compound & space group & theory & atomic volume [Å³ per atom] \\
\hline
SnSi4CGe4 & I-4m2 & SevenNet-l3i5 (machine-learned potential) & 20.6 \\
HfFe4Zn2Ge & P4/mmm & DFT (r2SCAN) & 13.5 \\